DFT results

At the MS2 level, K2O4Te in I4/mmm, no. 139 (remark: doubtful: it includes the strain energy of another functional's geometry) shows a formation energy of -1.6 eV/atom.